First-principles data

Calculations on the reaction MoH2Cp2* → MoH2(cyclo[CCHCHCHCH])(Cp)* + H* on Mo(110) precovered with 6.8 O per nm² (1.75 nm² cell) with harmonic transition-state theory on r²SCAN+rVV10//rev-vdW-DF2 (remark: the same calculation in rev-vdW-DF2 missed its lab check on clean surfaces' barriers; an adsorbate's ring lies on the surface, and has nearly left its metal; may be too fast, as any rise to the separated fragments isn't counted) yield a log10 of the forward rate constant in s⁻¹ (200 °C) of 0.8, a log10 of the forward rate constant in s⁻¹ (300 °C) of 3.0 and a log10 of the forward rate constant in s⁻¹ (400 °C) of 4.5.

Calculations on N on O's site in rhombohedral LaAlO3 (space group R-3c) (net spin 1 μB at charge 0 and 0 μB at charge -1) with DD-r²SCAN (remark: from an extrapolated curve; such barriers missed their lab check, and real ones can be far lower) yield a classical capture barrier from the configuration-coordinate curves (hole capture at charge -1) of 0.58 eV.

Calculations on Si-O bond cleavage in Si(C<sub>6</sub>H<sub>5</sub>)(OH)<sub>2</sub>-OSiH<sub>3</sub> by HF<sub>2</sub>⁻ in water (cluster model of a low-k film or silane monolayer) (3 further explicit waters, etchant at 1 mol/L, associative path) with LC-ωPBE-D3(BJ)/SMD//B3LYP-D4 (remark: this method missed its lab check; in ωB97M-V/SMD it lies below a neighboring minimum, so is no barrier from that side) yield a Gibbs energy of the second transition state relative to the separated reactants (H transfer, 25 °C) of 38.9 kJ/mol.

With RPBE//rev-vdW-DF2, we obtain for MoO2Br2 adsorbed on Si-terminated Mo3Si(110) precovered with 3.7 N(CH3)2 per nm² (1.35 nm² cell) (remark: the same calculation in rev-vdW-DF2 missed its lab check on clean surfaces; the layer rearranges into a higher form than its reference, and a lower one may exist; the search may have missed a lower arrangement of the layer) an adsorption energy (negative if bound) of 0.59 eV.